DFT results

[PET-OMat-S (machine-learned potential)] ferroelectric lithium tantalate (space group R3c, no. 161), Pb(Li) center, substituted fraction x = 1/8: energy of substitution = 3.96 eV
[SevenNet-l3i5 (machine-learned potential)] tetragonal Si5C (space group I-4m2, no. 119), Ge(Si) center (site 2 of 3), substituted fraction x = 1/45 (remark: doubtful: it relaxed to a cell whose proportions differ from the given one's by over 8%): energy of substitution = 0.11 eV
[MACE-MPA-0 (machine-learned potential)] hexagonal SnWTe4 (space group P-6m2, no. 187), In(Sn) center, substituted fraction x = 1/4 (remark: doubtful: it includes the strain energy of another functional's geometry): energy of substitution = -0.09 eV
[vdW-DF] trigonal YScInN3 (space group P3m1, no. 156), Ti(Sc) center, substituted fraction x = 1/4 (remark: doubtful: it includes the strain energy of another functional's geometry): energy of substitution = 1.46 eV